DD-r2SCANH gives LaGaN2 (P3_121, trigonal) (ε_[0001] = -1.2%, uniaxial) a calculated electronic band gap of 4.06 eV.

HISS gives AmS2 (P2_1/m, monoclinic) (remark: not the ground state) a calculated electronic band gap of 0.00 eV.